At the DFT (PBEsol) level, ZrSnTe₄ in I-4, #82 shows a single-crystal elastic constant C44 of 6.64 GPa, a Poisson's ratio ν_H in the Hill approximation of 0.366, a polycrystalline P-wave velocity of 1.911 km s⁻¹, an aggregate shear-wave velocity V_S of 0.878 km s⁻¹ and a θ_D^el of 89.21 K.
According to PET-OMat-S (machine-learned potential), NaInTe2 in I-42d has a single-crystal elastic constant C44 of 9.89 GPa, a Poisson's ratio ν_H in the Hill approximation of 0.356, a polycrystalline P-wave velocity of 2.676 km s⁻¹, an aggregate shear-wave velocity V_S of 1.265 km s⁻¹ and a θ_D^el of 124.1 K.
According to MACE-MPA-0 (machine-learned potential), MoMn₄ in I4/m, #87 has a single-crystal elastic constant C44 of 99.55 GPa, a Poisson's ratio ν_H in the Hill approximation of 0.267, a polycrystalline P-wave velocity of 4.785 km s⁻¹, an aggregate shear-wave velocity V_S of 2.697 km s⁻¹ and a θ_D^el of 387.6 K.
According to PET-MAD-S 1.6 (machine-learned potential), Ga₃B₂NP₄ in R3m, #160 has a single-crystal elastic constant C44 of 79.63 GPa, a Poisson's ratio ν_H in the Hill approximation of 0.219, an empirical Vickers hardness estimate of 12.69 GPa, a polycrystalline P-wave velocity of 7.513 km s⁻¹, an aggregate shear-wave velocity V_S of 4.507 km s⁻¹ and a θ_D^el of 604.6 K.
At the DFT (PBEsol) level, CsKSbH in P3m1, #156 shows a single-crystal elastic constant C44 of 2.84 GPa, a G_H of 3.08 GPa, a VRH Young's modulus of 8.14 GPa, a Poisson's ratio ν_H in the Hill approximation of 0.322, a polycrystalline P-wave velocity of 1.859 km s⁻¹ and an aggregate shear-wave velocity V_S of 0.954 km s⁻¹.
At the PET-OMAD-S (machine-learned potential) level, tetragonal PdO in P4₂/mmc, #131 shows a single-crystal elastic constant C44 of 28.81 GPa, a Poisson's ratio ν_H in the Hill approximation of 0.405, a polycrystalline P-wave velocity of 5.065 km s⁻¹, an aggregate shear-wave velocity V_S of 2.026 km s⁻¹ and a θ_D^el of 295.8 K.
At the PET-OMAD-S+D3(BJ) (machine-learned potential) level, ordered Ba₀.₇₅Ca₀.₂₅Te in P4/mmm, #123 shows a single-crystal elastic constant C44 of 10.09 GPa, a Poisson's ratio ν_H in the Hill approximation of 0.280, a polycrystalline P-wave velocity of 3.426 km s⁻¹, an aggregate shear-wave velocity V_S of 1.893 km s⁻¹ and a θ_D^el of 187.2 K.
At the PET-OMat-S (machine-learned potential) level, W₃Cu₂ in I4/mmm, #139 shows a single-crystal elastic constant C44 of 89.14 GPa, a Poisson's ratio ν_H in the Hill approximation of 0.353, a polycrystalline P-wave velocity of 4.568 km s⁻¹, an aggregate shear-wave velocity V_S of 2.180 km s⁻¹ and a θ_D^el of 298.9 K.